Calculations on the point defect V_Cu⁰ in rhombohedral Cs2RbK2CuSb2 (R-3m, No. 166) (32-atom supercell) with r2SCAN yield a computed largest energy gap near the Fermi level of 1.036 eV and a computed E_LUMO − E_HOMO of 0.222 eV.
Calculations on the point defect In_P⁰ (site 5 of 5) in trigonal In2Al6P5As3 (P3m1, No. 156) (48-atom supercell) with HSE06 (remark: doubtful: the moment doesn't fit the electron count, so bands are partly filled on this k-mesh) yield a computed largest energy gap near the Fermi level of 0.739 eV, a computed E_LUMO − E_HOMO of 0.000 eV, a M_tot per cell of 1 Bohr magnetons and a largest single-site spin moment (m_max) of 0.175 Bohr magnetons.
Calculations on the point defect Cu_i⁰ in monoclinic ordered Sn0.25Si0.75 (Cm, No. 8) (40-atom supercell) with HSE06 yield a computed largest energy gap near the Fermi level of 0.550 eV and a computed E_LUMO − E_HOMO of 0.000 eV.
Calculations on the point defect O_i⁰ in orthorhombic Bi3TaO7 (C222_1, No. 20) (44-atom supercell) with r2SCAN yield a computed largest energy gap near the Fermi level of 2.904 eV and a computed E_LUMO − E_HOMO of 2.904 eV.